First-principles data

HSE06 ΔSCF on r2SCAN+rVV10 geometries run on clean p(2×2)-reconstructed Si0.5Ge0.5(100) surface with asymmetric dimers, Cl atom (bonded to Hf; one of 2 alike) of intact adsorbed HfCl4, coverage 0.82 per nm² (remark: its lab check passed, but had no case like this; one random arrangement of the alloy; less sure, as electrons probably drifted into a level that the hole pulls down) finished: Cl 2p3/2 core-level binding energy (CLBE, from the surface's pre-adsorption vacuum level, aligned to one measured peak) = 203.71 eV
RPBE on rescaled r2SCAN geometries run on ditantalum silicide (Ta2Si) in I4/mcm, no. 140, freestanding 0.98-nm-diameter nanowire oriented along the [001] direction, 24 atoms per repeat, as Ta16Si8 (remark: partly reconstructed from the ideal cut; functionals differ widely on its moments) finished: largest atomic moment, m_max = 0.26 Bohr magnetons, lowest site magnetic moment (largest moment taken as positive) = -0.01 Bohr magnetons, net magnetic moment per 24-atom cell (sum of atomic moments) = 1.11 Bohr magnetons
HSE06 on r2SCAN geometries run on amorphous InGaZnO4 (a-InGaZnO4), O atom (bonded to 2 Ga and 1 Zn; 3.01 Å from the defect) at an O vacancy (charge +2; the missing O was bonded to 1 In, 1 Ga and 2 Zn; nearest metals Zn at 1.9 Å, Ga at 2.0 Å, Zn at 2.4 Å, In at 2.5 Å and Ga at 3.2 Å) (remark: such values missed their lab check; a learned potential made the glass) finished: ¹⁷O QCC (C_Q) = 6.31 MHz
r2SCAN meta-GGA run on beryllium telluride (BeTe) in F-43m, no. 216, in shear on (111) along [11-2], other stresses relaxed finished: separation of the beryllium–tellurium neighbours most extended by the load when sheared to 0% strain = 2.452 Å, separation of the beryllium–tellurium neighbours most extended by the load when sheared to 1.4% strain = 2.452 Å, separation of the beryllium–tellurium neighbours most extended by the load when sheared to 3.5% strain = 2.454 Å, separation of the beryllium–tellurium neighbours most extended by the load when sheared to 7% strain = 2.458 Å, separation of the beryllium–tellurium neighbours most extended by the load when sheared to 10.5% strain = 2.465 Å, separation of the beryllium–tellurium neighbours most extended by the load when sheared to 14% strain = 2.474 Å
PBEsol on r2SCAN geometries run on Nb4N3 (niobium nitride) in I4/mmm, no. 139, vacancy-assisted K migration, on Nb's site, paired with a vacancy of Nb (remark: not checked against measurements; the host rearranges differently round the pair and the lone vacancy) finished: impurity–vacancy binding energy (positive if attractive) = 0.34 eV
DD-PBE0 run on O_i defect in amorphous In-Zn oxide, cation ratio In:Zn = 2:1, at a site where it rests at charge 0 as a peroxide ion, with O bonded to In at 2.16 Å, In at 2.36 Å, In at 2.43 Å, In at 2.57 Å, and O bonded to In at 2.20 Å, In at 2.31 Å, Fermi level at the conduction band minimum, against ½O2 (remark: a learned potential made the glass; not checked against measurements, and a related check on crystals missed; one site in one model; includes a lasting rearrangement of the glass) finished: defect formation energy E^f[X^q] for q = 0 = 0.94 eV
PBE0-D3(BJ)//ωB97X-D3(BJ) run on formation of W(CH2)(CH3)5 and NH3 from W(CH3)6 and NH2 via gas-phase abstraction (remark: the same calculation in ωB97M-V missed its lab check on activation energies) finished: enthalpy barrier at 298 K with respect to the free reactants on the doublet potential energy surface = 1.3 kJ mol⁻¹
ωB97X-D3(BJ) run on gas-phase reaction WCl3F2 + HF → WCl2F3 + HCl finished: d(W–F) of the new bond in the first product = 1.89 Å, Mayer bond order (MBO) of the newly formed W–F bond in the first product = 0.94, Hirshfeld charge q(W) in the first product = 0.77 e, new H–Cl bond length in the second product = 1.28 Å, MBO of the newly formed H–Cl bond in product 2 = 0.99
r2SCAN+rVV10 run on pyridine adsorbed on bare WC(0001), ending in W, coverage 1.14 per nm², intact finished: d_min(C_ads-W_surf) = 2.22 Å, d_min(N_ads-W_surf) = 2.05 Å, largest Δr(C–N) upon adsorption = 0.059 Å, maximum adsorption-induced C–C bond length change = 0.054 Å, largest Δr(C–H) upon adsorption = 0.011 Å
r2SCAN+rVV10 run on adsorbed MoO2Cl2 on bare Ni(100), coverage 1.04 per nm², intact (remark: at best metastable, as a reacted form is lower in r2SCAN+rVV10) finished: q_ads (Bader, net) = -1.10 e, work function change upon adsorption = 0.31 eV, absolute Hirshfeld spin moment of the adsorbate = 0.42 Bohr magnetons
transition-state theory on r2SCAN+rVV10 run on isolated Al adatom at an Ta-alloyed B-type step edge on Al(111) (Ta in alternate edge sites) (remark: this method missed its lab check on barriers; the added element's arrangement is assumed) finished: interlayer mass-transport rate per path, hopping mechanism, downward, at 25 °C = 3e+08 s⁻¹, interlayer mass-transport rate per path, hopping mechanism, downward, at 100 °C = 1.8e+09 s⁻¹, interlayer mass-transport rate per path, hopping mechanism, downward, at 250 °C = 1.5e+10 s⁻¹, interlayer mass-transport rate per path, hopping mechanism, downward, at 400 °C = 4.7e+10 s⁻¹
r2SCAN+rVV10//rev-vdW-DF2 run on SiHI2 adsorbed on the Si-terminated (10-12) face of TaSi2 after preadsorption of 3.9 N(CH3)2 species per nm², 1.53 nm² cell (remark: the same calculation in rev-vdW-DF2 missed its lab check on clean surfaces; the layer rearranges into a higher form than its reference, and a lower one may exist) finished: formation energy relative to HI(g), SiH4(g) and H2(g) = -1.50 eV
LDA on r2SCAN+rVV10 geometries run on vacuum-separated Hf0.5Zr0.5O2 (-111) slab containing 6 cation layers and constructed from the monoclinic structure (space group P21/c), Hf and Zr in alternate planes, with 2 H2O taken up on each face, doped with 2 Gd for Hf and 1 O vacancy per 44 Å² cell, dopants in the middle layers (remark: not checked against measurements; sensitive to the arrangement of H; its sign can depend on which middle layer the dopants took) finished: vacuum-level offset relative to its undoped value (high-E_vac face minus low-E_vac face, labelled prior to doping) = 0.42 eV
r2SCAN meta-GGA run on amorphous In-Ga oxide (In:Ga = 1:5), O atom (bonded to 3 Ga; 1.66 Å from the defect) at an O vacancy with two H 4.0 and 5.8 Å away (charge +2; as one H on metal and a hydroxyl; the missing O was bonded to 3 Ga; the metals nearest to the vacant site are Ga at 2.1 Å, Ga at 2.2 Å, Ga at 2.6 Å, Ga at 2.8 Å and Ga at 3.0 Å) (remark: such values missed their lab check; a learned potential made the glass; includes a lasting rearrangement of the glass) finished: ¹⁷O QCC (C_Q) = -3.65 MHz, electric field gradient asymmetry parameter = 0.79
r2SCAN+rVV10 run on one Pt atom adsorbed on 6% biaxially tensile-strained free-standing pristine monolayer 1H-WSe2, where it lands finished: Bader charge of Pt = -0.51 e, Hirshfeld atomic spin moment, Pt = 0.00 Bohr magnetons, spin moment of the whole cell (N↑ − N↓) = 0.0 Bohr magnetons, shortest Pt-W distance = 2.35 Å, shortest Pt-Se distance = 2.46 Å
PBEsol ΔSCF on r2SCAN+rVV10 geometries run on fluorinated m-HfO2(001) with 7.6 bridging F/nm², surface Hf atom (bonded to 4 O and 2 F, and to O of the adsorbate; 0.9 Å below the adsorbate-free surface's top heavy atom) beside intact adsorbed hexafluoroacetylacetone (enol), coverage 0.95 per nm² (remark: its lab check passed, but had no case like this; one of several forms of this termination; the surface is metastable, as it has a lower form; its calibration, in a metal, may not carry over; at best metastable, as a reacted form is lower; less sure for a transition metal in a compound) finished: Hf 4f7/2 core-level binding energy (CLBE, from the surface's pre-adsorption vacuum level, aligned to one measured peak) = 22.07 eV